Calculations on Ce2Ti2SiO9 in C2/m with r2SCAN+U shifted to the HSE06 gap yield a long-wavelength index of refraction of 2.05, an ε_∞ of 4.21, a RI at 589 nm of 2.18, an optical anisotropy Δn in the long-wavelength limit of 0.080, a refractive-index anisotropy at 589 nm of 0.083 and a direct absorption onset at α = 1 μm⁻¹ of 2.06 eV.
With r2SCAN shifted to the HSE06 gap, we obtain for Li2Sc(HPO4)(PO4) in P21 a long-wavelength index of refraction of 1.63, an ε_∞ of 2.66, a RI at 589 nm of 1.65, an optical anisotropy Δn in the long-wavelength limit of 0.020, a refractive-index anisotropy at 589 nm of 0.021 and an Abbe number (ν_d) of 66.